PBE0-D3(BJ) gives the gas-phase reaction CrF2 → CrF + F a Cr-L bond length in the reactant (L = leaving ligand, bound through F) of 1.765 Å, a cumulative Wiberg-Mayer bond order of the leaving ligand to the remaining fragment of 0.67, a k_rel (relaxed force constant) of the bond undergoing dissociation of 386 N/m, a Q_Bader(L), L = leaving ligand, reactant geometry of -0.71 e and a ΔE_elec for dissociation into unrelaxed fragments of 486 kJ mol⁻¹.